We ran HSE06 on Cd on Ga's site next to Mn on Ga's site in wurtzite GaN (P63mc) (charge 0, spin 3/2, about Cs symmetry, nucleus: Ga with 4 N at 1.89 to 2.01 Å, 3.24 Å from the atom with the most spin, mean of 2 alike) (remark: the isotropic part lacks core polarization) and found that its principal ⁶⁹Ga hyperfine value (smallest in size) is 23.2 MHz, its principal ⁶⁹Ga hyperfine value (middle in size) is 23.5 MHz and its principal ⁶⁹Ga hyperfine value (largest in size) is 27.7 MHz.